[DD-PBE0 on HSE06 geometries] w-AlN, pair made of an aluminum-site vacancy and beryllium substituting for aluminum, charge -1, spin 3/2, about Cs symmetry, nucleus: Al with 4 N at 1.87 to 1.91 Å, 1.87 Å from the atom with the most spin, mean of 2 alike (remark: a state with opposed spins is lower; the ground state is unsure; the sign means little, as η is near 1): aluminum-27 nuclear quadrupole coupling eQV_zz/h = 4.67 MHz
[DD-PBE0 on HSE06 geometries] theta-Al2O3 [C2/m], vacancy of O next to a vacancy of O, charge -1, spin 1/2, on the O site with 3 Al at a mean 1.83 Å and the O site with 3 Al at a mean 1.79 Å, about C1 symmetry, nucleus: Al with 4 O at 1.89 to 2.07 Å, with the most spin: aluminum-27 nuclear quadrupole coupling eQV_zz/h = -9.62 MHz, net spin within the atom's Voronoi cell = 0.217 electrons